DFT results

1. Ta (Im-3m), under a constant hydrostatic tension of 2 GPa, in shear on (112) along [-1-11], other stresses relaxed, stress and strain counted from the hydrostatic state: DFT-r2SCAN (remark: not checked against measurements; in r2SCAN an instability sets in before the peak) ideal shear strength (first peak of the true stress) 5.97 GPa, engineering shear strain at the peak stress 19 %
2. Al3 Zr1(103) slab (I4/mmm), outer planes as cut: Al/Al/Al/Zr at depths of 0.0/0.4/0.8/1.2 Å, axes: 4.0 × 4.0 × 17.3 Å: RPBE//rev-vdW-DF2 (remark: not checked against measurements) work function 4.16 eV; vs experiment: Al3 Zr1 (phase not stated): work function 3.31 eV (1400 K, approximate)
3. (2×1) Si(100) with Br on every dimer atom, one each, etch step (*Si)2(*SiBr)SiBr + H(g) → Si-H-Si, with the radical bridging the two atoms whose bond has parted (H• breaking the Si-Si dimer bond), 1.18 nm² cell: RPBE//r2SCAN+rVV10 (remark: not checked against measurements; its electronic state is in doubt) reaction energy (from the separated reactants to the product) -0.71 eV
4. gas-phase dissociation SiCl2(py) → SiCl2 + pyridine, py: pyridine: r2SCAN-D4//ωB97X-D3(BJ) (remark: not checked against measurements) bond dissociation energy at 0 K 1.08 eV
5. an adlayer of atomic F on Si-terminated TiSi(210) (axes b < c < a), 0.97 nm² cell: rev-vdW-DF2 (remark: lies above a mixture of thinner and denser layers in rev-vdW-DF2) work function (6.2 per nm²) 5.95 eV, mean Bader charge per adsorbate (6.2 per nm²) -0.73 e, work function (8.2 per nm²) 5.68 eV, mean Bader charge per adsorbate (8.2 per nm²) -0.78 e, work function (10.3 per nm²) 5.39 eV, mean Bader charge per adsorbate (10.3 per nm²) -0.81 e
6. a-In-Ga-O (cation ratio In:Ga = 3:1), O atom (bonded to 3 In and 1 Ga; 2.65 Å from the defect) at an O vacancy (charge 0; the missing O was bonded to 3 In and 1 Ga; nearest metals Ga at 1.6 Å, In at 1.9 Å, In at 2.4 Å, In at 2.5 Å and In at 3.7 Å): DFT-r2SCAN (remark: such values missed their lab check; a learned potential made the glass; the sign means little, as η is near 1) quadrupole coupling C_Q of ¹⁷O 1.73 MHz, field-gradient asymmetry η 0.96
7. hydroxylated α-Al2O3 substrate, (0001) face, bridging OH site density 15.3 nm⁻², reaction O-H* + Ir(acac)3 → O-Ir(acac)2* + Hacac (first ligand exchange), 1.37 nm² cell: r2SCAN+rVV10 (remark: a structure isn't fully relaxed) zero-point correction to the adsorption energy before reaction -0.03 eV, zero-point correction to the reaction energy (from the separated reactants to the separated products) -0.05 eV
8. bare Ru(0001), (cyclopentadienyl)tris(dimethylamido)hafnium adsorbed on a full inhibitor layer of ethanethiol (bound by EtSH → C2H5S* + ½ H2; 6.3 per nm²), 1.57 nm² cell: r2SCAN+rVV10 shortest distance from the molecule's H to an inhibitor's H 2.18 Å, height of the precursor's Hf above the undisturbed layer's top heavy atom 3.8 Å, net Bader charge of the adsorbed molecule 0.01 e